Simulation summary

With r2SCAN+rVV10, we obtain for a surface Ti atom (bonded to H and 8 Si, and to S of the adsorbate; level with the adsorbate-free surface's top heavy atom) beside reacted H2S (split into SH (on Si and Ti) and H (on Si and Ti)) on clean (001) face of TiSi$_{2}$ in the C54 structure (adsorbed at a surface density of 0.64 × 10¹⁴ per cm²) (remark: the thin slab distorts; the surface is metastable, as it has a lower form; other products may be lower) a d_Ti-H of 1.98 angstrom, a smallest bond length d(Ti–Si) of 2.59 angstrom, a longest Ti–Si bond of 3.01 angstrom and a Ti–S(ads) bond length of 2.57 angstrom.
Calculations on wurtzite Ga$_{0.75}$Sc$_{0.25}$N with 8.33% Y on the cation sublattice (zero stress, one Ga$_{32}$Sc$_{12}$Y$_{4}$N$_{48}$ SQS supercell, best unconstrained minimum-energy path found for switching 48 f.u.) with HSE06 on r2SCAN+rVV10 geometries (remark: not checked against measurements) yield an energy barrier to polarisation reversal, ΔE$_{b}$ of 71.7 meV per formula unit.